DFT results

Task: estimate the PBE result for ZrSi<sub>2</sub>N<sub>4</sub> [Pm] (uniaxial strain ε = -1.2% along [010]).
Answer: maximum first-shell bond length around zirconium 2.122 Å and avg. transverse strain ε<sub>T</sub> 0.229 %

Task: estimate the PBEsol result for ordered Zr<sub>0.5</sub>Ti<sub>0.5</sub>Si [Pmn2<sub>1</sub>] (uniaxial strain ε = -3% along [001]).
Answer: maximum first-shell bond length around zirconium 2.894 Å and avg. transverse strain ε<sub>T</sub> 0.739 %

Q: What does PBEsol give for Hf<sub>2</sub>Zr<sub>2</sub>AuCu [C2/m] ((010)-plane biaxial strain: -3%)?
A: The maximum first-shell bond length around zirconium is 3.313 Å and the out-of-plane strain normal to (010) is 3.272 %.

Q: What does PBEsol give for Pb<sub>3</sub>ZrTi<sub>2</sub>O<sub>9</sub> [Pmm2] ((010)-plane biaxial strain: -1.5%)?
A: The maximum first-shell bond length around zirconium is 2.250 Å and the out-of-plane strain normal to (010) is 1.073 %.

Q: What does PBE give for ZrO2 [Pca21] (-3.6% biaxial strain in the (100) plane)?
A: The maximum first-shell bond length around zirconium is 2.238 Å and the out-of-plane strain normal to (100) is 2.381 %.

Task: estimate the r²SCAN result for Hf2ZrVO8 [Cmmm].
Answer: maximum first-shell bond length around zirconium 2.114 Å

Q: What does PBE give for Pb<sub>3</sub>Zr<sub>2</sub>TiO<sub>9</sub> [Cm] (uniaxial strain ε = +0.75% along [001])?
A: The maximum first-shell bond length around zirconium is 2.267 Å and the avg. transverse strain ε<sub>T</sub> is -0.229 %.

Task: estimate the PBE+D3(BJ) result for ordered Hf<sub>0.6</sub>Zr<sub>0.4</sub>S<sub>2</sub> [C2/m] (uniaxial strain ε = +1% along [010]).
Answer: maximum first-shell bond length around zirconium 2.561 Å and avg. transverse strain ε<sub>T</sub> -0.177 %

Task: estimate the r²SCAN result for HfZrTi<sub>2</sub>O<sub>8</sub> [Cmm2] (uniaxial strain ε = +0.5% along [100]).
Answer: maximum first-shell bond length around zirconium 2.100 Å and avg. transverse strain ε<sub>T</sub> -0.062 %

Q: What does PBEsol give for Zr2VRu3Si3 [Amm2] (-3% uniaxial strain along [100])?
A: The maximum first-shell bond length around zirconium is 2.968 Å and the avg. transverse strain ε<sub>T</sub> is 1.074 %.

Q: What does PBEsol give for ordered Hf<sub>0.25</sub>Zr<sub>0.75</sub>O<sub>2</sub> [Cmmm] (at 6 GPa)?
A: The maximum first-shell bond length around zirconium is 2.181 Å and the ΔV/V<sub>0</sub> is -2.185 %.

Task: estimate the PBEsol result for ordered Zr<sub>0.25</sub>Ti<sub>0.75</sub>O<sub>2</sub> [C222] (uniaxial strain ε = -3% along [001]).
Answer: maximum first-shell bond length around zirconium 2.118 Å and avg. transverse strain ε<sub>T</sub> 1.321 %

Task: estimate the PBE result for Zr<sub>2</sub>Ni<sub>2</sub>ZnGe [Amm2] (uniaxial strain ε = +1% along [010]).
Answer: maximum first-shell bond length around zirconium 3.352 Å and avg. transverse strain ε<sub>T</sub> -0.263 %

Q: What does PBEsol give for ZrNiSi2 [Pmn21] (+1.5% biaxial strain in the (100) plane)?
A: The maximum first-shell bond length around zirconium is 3.430 Å and the out-of-plane strain normal to (100) is -1.217 %.

Task: estimate the PBEsol result for ZrPt3Si3Ge [Pm] (-2% biaxial strain in the (001) plane).
Answer: maximum first-shell bond length around zirconium 3.329 Å and out-of-plane strain normal to (001) 2.796 %

Q: What does PBEsol give for ZrPtSi<sub>4</sub> [Amm2] (at 12 GPa)?
A: The maximum first-shell bond length around zirconium is 2.736 Å and the ΔV/V<sub>0</sub> is -7.171 %.